DFT results

r2SCAN run on YZnAl4 (space group Cmcm) finished: ΔEf = -0.26 eV per atom
r2SCAN run on K2O4TlY (space group P2/m, No. 10) finished: ΔEf = -2.08 eV per atom